PET-OMAD-S (machine-learned potential) run on Sr7CaSb2As2 (space group Imma, No. 74), well-separated dopants finished: pair interaction energy E_int (negative values indicate attraction) = -0.016 eV
PBEsol run on Pt4Ag(001) (space group C2/m, No. 12), slab thickness = 12.0 Å finished: work function φ = 5.79 eV
r²SCAN run on TiMo5IrAg (space group Pmm2, No. 25), neutral molybdenum vacancy (V_Mo) (site 1 of 3), 32-atom supercell finished: average DOS within approximately ±0.4 eV of the Fermi level = 0.938 states/eV per atom
r2SCAN+SOC run on Ir2Rh (space group Immm), (001) surface, 8.1 Å film (remark: doubtful: it includes the strain energy of another functional's geometry) finished: surface energy = 3.26 J/m²
HSE06 run on θ-MnN, manganese-site magnesium (Mg_Mn), 1 of 16 replaced finished: substitutional energy = -0.97 eV
HSE06 run on BaMg3 (space group Fm-3m, No. 225) (remark: doubtful) finished: mean Fermi velocity ⟨vF⟩ = 3.683 10⁵ m/s
PBEsol run on MnNi4Ge, (100)-oriented slab, about 11 Å thick, orientation given in the ordered crystal's axes, with gold in place of the outermost nickel finished: net magnetization = 0.65 μB per atom
r2SCAN+D3(BJ) run on WV3Se8 (space group Cm, No. 8), atomically thin sheet, 1 monolayer finished: energy of cleavage = 0.46 J/m²
PET-MAD-S 1.6 (machine-learned potential) run on ordered W0.5Mo0.5C (space group Imm2, No. 44) finished: V/N = 10.5 Å³/atom
r2SCAN+rVV10 run on PdNi3Se6 (space group R3), neutral Ni vacancy (site 3 of 3), 30-atom cell, from the pure elements (remark: doubtful: it includes the strain energy of another functional's geometry) finished: formation energy E_f = 1.36 eV
SG4 run on Ca3Ni4In4, (001)-oriented slab, ca. 8 Å thick, in the ordered crystal's own setting finished: work function φ = 4.01 eV
HSE06 run on zinc-blende InP (space group F-43m), (110) surface, 10.4 Å film finished: ionization potential = 5.61 eV [experimental value: ionisation energy = 5.68 eV (single crystal, (110) face, photoelectric threshold)]